Simulation summary

intermetallic MgScZr2 (110) (P4mm, no. 99), 6.7 Å film by r²SCAN+SOC → near-Fermi-level density of states (DOS, window half-width ≈ 0.2 eV) 1.386 states/eV per atom
In4P2AsSb (Cm, no. 8), neutral indium monovacancy (site 2 of 8), 32-atom cell, from the pure elements by SevenNet-0 (machine-learned potential) → E_f 1.63 eV
intermetallic NbRu5Al4 (110) (P4/mmm, no. 123), 6.4 Å film by GGA-PBEsol → work function φ 4.81 eV
magnesium zinc sulfide (MgZnS2) (I-42d, no. 122), (110) slab, 7.8 Å film by PET-OMAD-S (machine-learned potential) → surface energy γ 0.55 J m-2